Simulation summary

| Crystal | Symmetry | System | Method | Result |
|---|---|---|---|---|
| ZrCuIn | P63/mmc | - | LDA | V/N 17 Å³ per atom |
| Na₂Li₂CaP₂ | R3̄m, #166 | - | SG4 | V/N 19 Å³ per atom |
| GdTeSe₂O | P4/nmm, #129 | - | PBEsol | net magnetization 1.4 μB/atom |
| ordered BeS₀.₅Te₀.₅ | I4̄2d, #122 | +2.4% (001) biaxial strain | GAM | calculated smallest direct gap 2.332 eV |